Calculated properties

formula  case  theory  remark  result
bare Co(0001) substrate  ordered monolayer of the amine C10H6F17N (R-NH2 → RNH2*, R = 1H,1H,2H,2H-perfluorodecyl)  BEEF-vdW on rev-vdW-DF2 geometries  this kind of calculation missed its lab check  packing density with the lowest energy per molecule among 2.72, 3.17 and 3.81 2.72 molecules/nm²
bare CoSi2(111), ending in a Si-Co-Si trilayer  ordered monolayer of the amine C10H6F17N (R-NH2 → RNH2*, R = 1H,1H,2H,2H-perfluorodecyl)  rev-vdW-DF2  this kind of calculation missed its lab check  packing density with the lowest energy per molecule among 2.34, 2.73 and 3.28 2.34 molecules/nm²
bare Ag(111) substrate  ordered monolayer of the carboxylic acid C12H24O3 (R-COOH → RCOO* + ½ H2, R = 11-hydroxyundecyl)  optB88-vdW on rev-vdW-DF2 geometries  this kind of calculation missed its lab check  packing density with the lowest energy per molecule among 3.97, 4.63 and 5.56 5.56 molecules/nm²
bare tetragonal SrTiO3(001), TiO2-ended  ordered monolayer of the carboxylic acid C9H18O2 (R-COOH → RCOO* + H*, R = octyl, H* on a surface anion)  r²SCAN+rVV10 on rev-vdW-DF2 geometries  this kind of calculation missed its lab check  grafting density that minimizes the energy per molecule (candidates 3.3 and 4.95) 3.30 molecules/nm²